Calculated properties

r²SCAN gives Ta8MoN15 [C2/m] a modulus of rigidity of 105 GPa and a Young modulus of 276 GPa.
r²SCAN predicts that O32 Sb2 Sn23 Sr7 [P1, no. 1] has a modulus of rigidity of 19 GPa and a Young modulus of 48 GPa.
r²SCAN gives Co1 Pt2 [P63mc, no. 186] a modulus of rigidity of 84 GPa and a Young modulus of 224 GPa.
r²SCAN predicts that Cr6 La1 Lu3 O24 [P-1, no. 2] has a modulus of rigidity of 28 GPa and a Young modulus of 74 GPa.
r²SCAN predicts that Ho2 Pt1 [Pnma, no. 62] has a modulus of rigidity of 25 GPa and a Young modulus of 69 GPa.
r²SCAN gives Co5 Ge1 [P4/mmm, no. 123] a modulus of rigidity of 78 GPa and a Young modulus of 204 GPa.
r²SCAN gives Ni23 Os1 Si8 [P4/mmm, no. 123] a modulus of rigidity of 119 GPa and a Young modulus of 306 GPa.
r²SCAN predicts that Ag4 Sn3 Te8 Ti1 [R-3m, no. 166] has a modulus of rigidity of 23 GPa and a Young modulus of 61 GPa.